Calculated properties

aqueous oxidation of the Si-Si bond of SiH3-SiH3 (a cluster model of silicon) by peracetic acid with HF, 3 extra explicit H2O, preassociated etchant at 1 mol/L, concerted oxidation
functional: ωB97M-V/SMD//B3LYP-D4
remark: this method missed its lab check
ΔE‡_elec(gas) contribution to ΔG‡ (25 °C): 92.1 kJ mol⁻¹
ΔΔG‡_solv (continuum model, 25 °C): -15.7 kJ mol⁻¹
ΔZPE‡ at 25 °C: -1.9 kJ mol⁻¹
thermal correction to ΔH‡ at 25 °C (ZPE not included): 0.2 kJ mol⁻¹
-TΔS term in the Gibbs free energy barrier at 25 °C: 46.1 kJ mol⁻¹

the aqueous cleavage of the Si-O bond of Si(OSi(OH)3)(OH)2-OSi(OH)3 (a cluster model of SiO2) by water, 3 further explicit waters, in pure water, associative path
functional: ωB97M-V/SMD//B3LYP-D4
remark: this method missed its lab check
ΔE‡_elec(gas) contribution to ΔG‡ (25 °C): 46.9 kJ mol⁻¹
ΔΔG‡_solv (continuum model, 25 °C): 21.7 kJ mol⁻¹
ΔZPE‡ at 25 °C: 5.6 kJ mol⁻¹
thermal correction to ΔH‡ at 25 °C (ZPE not included): -5.6 kJ mol⁻¹
-TΔS term in the Gibbs free energy barrier at 25 °C: 12.6 kJ mol⁻¹